compound  space group  system  theory  Bader charge of Si (one atom 3.2 Å from the defect's centre) [e]  Bader charge of Si (one atom 3.4 Å from the defect's centre) [e]  Bader charge of C (one atom 3.5 Å from the defect's centre) [e]  Bader charge of Si (one atom 3.6 Å from the defect's centre) [e]  Bader charge of C (one atom 3.9 Å from the defect's centre) [e]  Bader charge of C (one atom 4.0 Å from the defect's centre) [e]
4H-SiC  P6_3mc  P on the C site adjacent to a C self-interstitial, 4H polytype, charge +1, on the C site with 4 Si at 1.89 Å  r2SCAN  2.73  2.75  -2.70  2.75  -2.70  -2.73